Calculated properties

chalcopyrite copper gallium sulfide (space group I-42d, tetragonal), (1 1 0) slab, 3.8 Å thick film
functional: DFT-PBEsol
surface energy σ: 0.44 J/m2

cesium silver antimony chloride (space group I4/mmm, tetragonal)
functional: DFT (r2SCAN)
theoretical widest DOS gap near the Fermi level E_F: 1.518 eV
theoretical highest occupied to lowest unoccupied eigenvalue gap: 1.518 eV

calcium hexaboride (space group Pm-3m, cubic)
functional: DFT (LDA)
remark: doubtful: it includes the strain energy of another functional's geometry
formation energy from the elements: -0.39 eV per atom
experiment: formation enthalpy -28.6 kcal/mol, or -0.177 eV/atom (298 K)

HfSeTe, v_{Te}^0 in a sheet, 48-atom supercell
functional: DFT-PBEsol
geometric thickness (center to center of the outermost atoms): 3.503 Å
average outward movement of the atoms coordinating the defect site: 0.350 Å
maximum host-atom displacement: 0.351 Å